Calculated properties

ThFeB4 in Pbam, double counting: fixed, kelvin: 600
functional: r2SCAN+DMFT at 600 K with a fixed double counting
magnetic ions' share of the states at the poorer edge of the gap by DMFT, taken as 0 if there is no gap or a wide band sets it: 0.00 %

CuMg30AlTi8N32 in P1
functional: r2SCANh
volume: 11.7 Å³/atom